Calculated properties

Ca2SnS [R-3m] was studied in r2SCAN+rVV10, where its CIE L* equals 73, its color coordinate a* equals 0.00, its CIELAB yellow-blue coordinate b* equals 12 and its C*ab equals 12.

Within r2SCAN meta-GGA, LaCu2Au4 [I4/mmm, No. 139] is found to have a Fermi-level density of states g(EF) in the presence of SOC of 0.58 per eV per atom.

Within r2SCAN meta-GGA, Ti2AgZn [P4mm] is found to have a CIE L* of 82, a color coordinate a* of -1, a CIELAB yellow-blue coordinate b* of 3 and a C*ab of 3.

HgPoCl [C2/m, No. 12] was studied in r2SCAN+rVV10, where its me* along b equals 0.056 m0, its effective electron mass m*e (∥ [101]) equals 0.28 m0 and its me* at 26° from c equals 0.38 m0.

HgZnTe2 [P-4m2, No. 115] was studied in GW (G₀W₀@r2SCAN), where its calculated smallest direct band-gap energy Eg,dir equals 1.04 eV, its quasiparticle weight at the valence band maximum equals 0.75, its Z factor at the conduction band edge equals 0.77, its calculated electronic band gap Eg with SOC included equals 0.79 eV and its calculated minimum direct band gap with spin-orbit coupling equals 0.79 eV.

Within r2SCAN meta-GGA, TiCuZn2 [P4/mmm] is found to have a shear modulus G of 62.1 GPa, a Young modulus of 160 GPa, a Poisson's ratio ν of 0.28, a density of 7.23 g cm⁻³, a bulk modulus B of 124 GPa and a Ranganathan–Ostoja-Starzewski anisotropy index of 1.6.

Within r2SCAN+U, KNp4O12 [C2/m] is found to have an energy above hull (E_hull) of 26 meV atom⁻¹ and a density of 6.60 g cm⁻³.

LaCo2Ga2 [Fmmm] was studied in r2SCAN meta-GGA, where its occupation n_5d per La atom equals 2.3, its occupied La 5d band center relative to the Fermi level equals -2.40 eV, its occupation n_4f per La atom equals 0.2, its occupied La 4f band center relative to the Fermi level equals -1.50 eV, its occupation n_3d per Co atom equals 7.8 and its occupied Co 3d band center relative to the Fermi level equals -1.97 eV.

Th2Al2C3 [Pnnm, No. 58] was studied in r2SCAN meta-GGA, where its average Bader charge of Th equals 2.07 e, its average Bader charge of Al equals 1.62 e and its average Bader charge of C equals -2.46 e.

Within r2SCAN meta-GGA, Ce5Gd2O13 [R3m] is found to have an electron DOS effective mass of 13 m0, an electron effective density of states (Nc) at 300 K of 1.2e+21 cm^-3, an energy separation to the next conduction band of the same spin of 0.00 eV, a hole effective mass of 20 m0, a hole DOS effective mass of 14 m0 and a valence band effective density of states Nv at 300 K of 1.3e+21 cm^-3.

Within r2SCAN+rVV10, SrEuAg2Sb2 [P-3m1, No. 164] is found to have an average Bader charge of Sr of 1.43 e, an average Bader charge of Eu of 1.35 e, an average Bader charge of Ag of -0.38 e and an average Bader charge of Sb of -1.01 e.

Within r2SCAN meta-GGA, La2Pd4Ge3As [P-4m2] is found to have a shear modulus G of 31.2 GPa, a Young modulus of 85.9 GPa, a Poisson's ratio ν of 0.38, a density of 8.44 g cm⁻³, a bulk modulus B of 114 GPa and a Ranganathan–Ostoja-Starzewski anisotropy index of 0.26.

Within r2SCAN+U, Tl2MoCl2F4 [C2/m] is found to have a separation of the two highest valence bands in the VBM spin channel of 0.11 eV.

Within r2SCAN meta-GGA, VNi14Sn [P4/mmm, No. 123] is found to have a density of states at the Fermi level of 1.14 per eV per atom.

Within r2SCAN+rVV10, SnGe2Br6 [P-3m1, No. 164] is found to have a nearest-neighbour Ge–Br distance of 2.83 Å and a nearest-neighbour Sn–Br distance of 2.97 Å.

InGaSn [Fmmm, No. 69] was studied in r2SCAN meta-GGA, where its mean Bader basin volume V_Bader of In equals 25.2 Å3, its mean Bader basin volume V_Bader of Ga equals 19.9 Å3 and its mean Bader basin volume V_Bader of Sn equals 27.4 Å3.

Within r2SCAN+rVV10, CdI2-type GeI2 [P-3m1] is found to have a bulk elastic modulus of 18 GPa.

Within r2SCAN+rVV10, CoFeS2 [Aem2] is found to have a calculated aV (lowest direct gap) of 1.88 eV, a logarithmic volume derivative of the magnetic moment of 0.27 and a bulk modulus B of 27.4 GPa.

LiFeMo2O8 [P-1, No. 2] was studied in r2SCAN+U, where its bulk/shear modulus ratio equals 1.98, its longitudinal sound velocity equals 4.74 km/s, its shear-wave speed cs equals 2.60 km/s, its Debye sound velocity vD equals 2.90 km/s, its Debye temp. equals 364 K and its minimum lattice thermal conductivity equals 0.98 W m-1 K-1.

Within r2SCAN+rVV10, CsK2InBr6 [R3, No. 146] is found to have an occupation n_5p per Cs atom of 6.0, a normalized first moment of the occupied Cs 5p projected density of states about the VBM of -6.50 eV, an occupation n_3p per K atom of 6.0, a normalized first moment of the occupied K 3p projected density of states about the VBM of -11.72 eV, an occupation n_5s per In atom of 0.9 and a normalized first moment of the occupied In 5s projected density of states about the VBM of -5.09 eV.

Within r2SCAN+U, Cu2NiGeO4 [Fmm2, No. 42] is found to have an E_f of -1.0 eV per atom.

Within r2SCAN meta-GGA, Mg2InSn2 [P4/mbm, No. 127] is found to have an unscreened Drude plasma frequency ħω_p of 6.43 eV, a lowest bare plasma energy over all polarisations of 4.77 eV, a first (lowest) plasmon energy of 12.43 eV, a −ε′/ε″ (633 nm) of 0.58, an opaque-surface solar absorptance α_sol of 24 % and a visible transmittance T_vis at a film thickness of 10 nm of 13 %.

CuScSnTe2Se [Cmcm, No. 63] was studied in r2SCAN meta-GGA, where its E_f equals -0.8 eV per atom.

Within r2SCAN+rVV10, BaSr2As2 [P-3m1] is found to have a hole eff. mass (ab plane) of 1.8 m0 and a mh* along c of 1.5 m0.